DFT results

* ZrTi5C6 (P-3m1), V substituting for Ti (site 1 of 3), 20% V: MS-B86bl DOS within ~0.4 eV of EF 0.227 states/eV per atom
* monoclinic Y5S7 (C2/m, monoclinic), P(S) (site 2 of 4), substitution level 1/21: HSE06 DOS within ~0.4 eV of EF 0.107 states/eV per atom
* orthorhombic Ta5GaB2 (Fmmm, orthorhombic), neutral Ga(Ta) (14-fold site), 32-site supercell: r2SCAN DOS within ~0.4 eV of EF 0.354 states/eV per atom
* Sr2NiPt5Ga8 (Imma), far pair: r2SCAN DOS within ~0.4 eV of EF 0.406 states/eV per atom, pair interaction energy (negative = attractive) -0.033 eV
* monoclinic Ba2SrPd9 (C2/m, monoclinic), neutral Ba(i), 36-site supercell: rev-vdW-DF2 DOS within ~0.4 eV of EF 0.607 states/eV per atom
* La6BiSb3Te2 (P-1), neutral Te vacancy, 36-atom cell: r2SCAN DOS within ~0.4 eV of EF 0.448 states/eV per atom
* orthorhombic Sc2ZrCoCu2Al3 (Amm2, orthorhombic), neutral Cu(Sc), 36-site supercell: PBEsol DOS within ~0.4 eV of EF 0.804 states/eV per atom
* tetragonal SrPtAl6 (P4/mmm, tetragonal), Pd(Pt), substitution level 1/4: PBEsol DOS within ~0.4 eV of EF 0.296 states/eV per atom
* trigonal Hf3S4Te2 (P3m1, trigonal), Nb(Hf) (site 2 of 3), substitution level 1/12: rev-vdW-DF2 DOS within ~0.4 eV of EF 0.294 states/eV per atom
* rhombohedral Hf2RhAl3 (R-3m, rhombohedral), Ge(Al), x_Ge = 8.33%: PBEsol DOS within ~0.4 eV of EF 0.752 states/eV per atom
* Zr3Fe2Ir (P4/mmm), Cu substituting for Ir, 1 in 4: r2SCAN DOS within ~0.4 eV of EF 0.619 states/eV per atom, degree of spin polarisation around EF 10.79 %, M_tot per cell 4.089 Bohr magnetons, largest on-site spin moment 1.434 Bohr magnetons
* orthorhombic ordered LaAs0.8Sb0.2 (Immm, orthorhombic), Te(As) (site 1 of 2), substitution level 1/12: r2SCAN DOS within ~0.4 eV of EF 0.143 states/eV per atom
* Ca6RhPt (Amm2), neutral Ca interstitial, 24-atom cell: HSE06 DOS within ~0.4 eV of EF 0.507 states/eV per atom
* NbMn8Ru3 (P3m1), neutral Nb-on-Mn antisite (site 1 of 4), 36-atom cell: r2SCAN DOS within ~0.4 eV of EF 0.995 states/eV per atom
* orthorhombic ordered CdS0.6Se0.4 (Immm, orthorhombic): PBEsol (remark: doubtful: it relaxed to a cell whose proportions differ from the given one's by over 8%) DOS within ~0.4 eV of EF 0.249 states/eV per atom
* monoclinic Rh2AsBi (P21/c, monoclinic): WC DOS within ~0.4 eV of EF 0.557 states/eV per atom
* tetragonal Mg2ZrFeRh4 (P4/mmm, tetragonal), Cd(Mg) (site 2 of 2), substitution level 1/8: PBEsol DOS within ~0.4 eV of EF 0.383 states/eV per atom, degree of spin polarisation around EF -5.54 %, M_tot per cell 16.98 Bohr magnetons, largest on-site spin moment 3.263 Bohr magnetons
* monoclinic Fe3CoPd4 (C2/m, monoclinic), neutral Pd(Co), 32-site supercell: PBEsol DOS within ~0.4 eV of EF 0.820 states/eV per atom, degree of spin polarisation around EF -59.36 %, M_tot per cell 46.76 Bohr magnetons, largest on-site spin moment 3.027 Bohr magnetons
* trigonal NiCu2 (P-3m1, trigonal), neutral B(i), 27-site supercell: r2SCAN+rVV10 DOS within ~0.4 eV of EF 0.562 states/eV per atom
* trigonal ZrSn3S7Te (P3m1, trigonal), neutral V(S) (site 3 of 7), 36-site supercell: rVV10 (remark: doubtful: this method may have relaxed the cell to another structure than the given one) DOS within ~0.4 eV of EF 0.272 states/eV per atom
* D019 WIr3 (P63/mmc, hexagonal), In(W), substitution level 1/6: r2SCAN DOS within ~0.4 eV of EF 0.434 states/eV per atom
* monoclinic In5AlN3As3 (Cm, monoclinic): HISS DOS within ~0.4 eV of EF 0.031 states/eV per atom
* tetragonal Ca2MgZn4Al3 (P-4m2, tetragonal): r2SCAN+D3(BJ)-ATM DOS within ~0.4 eV of EF 0.402 states/eV per atom
* rhombohedral SrCa2Zn2Si2 (R-3m, rhombohedral): r2SCAN+SOC DOS within ~0.4 eV of EF 0.393 states/eV per atom